First-principles data

Crystal	Space group	Case	Theory	Isomer shift against CaSnO3 or SnO2 (Sn) [mm/s]	Quadrupole splitting (Sn) [mm/s]	Field gradient Vzz (Sn) [×10²¹ V/m²]	Field gradient's asymmetry (Sn)
KSnBr3	Cmcm	119Sn Mössbauer spectrum	r2SCAN+rVV10	4.23	0.19	-2.15	0.59